With r2SCAN, we obtain for brittle cleavage on a (111) plane containing an interstitial hydrogen layer in rhodium (Fm-3m) (after cleavage and relaxation with H left on the surface, electrically neutral slab, plane-to-plane distance 2.19 Å where cut, H areal density in the plane 31.98 atoms/nm² or 2 per primitive mesh) a q_Bader(H) of -0.14 e, a shortest H-Rh interatomic distance of 1.828 Å and a height h_H above the highest host surface atom of 0.97 Å.